First-principles data

At the DFT (r2SCAN) level, cubic hafnium pyrovanadate(100) (Pa3̄, #205) (remark: on (100), C next to Hf, H to O) shows a barrier to splitting gaseous CH4 in r2SCAN of 1.3 eV and a transition-state energy for splitting CH4 in r2SCAN of 1.30 eV.

At the DFT (r2SCAN) level, monoclinic Cd2 Mn3 O8(100) (C2/m, #12) (remark: on (100), C next to Cd, H to Cd and O) shows a barrier to splitting gaseous CH4 in r2SCAN of 0.94 eV, a barrier to splitting adsorbed CH4 in r2SCAN of 1.13 eV and a transition-state energy for splitting CH4 in r2SCAN of 0.94 eV.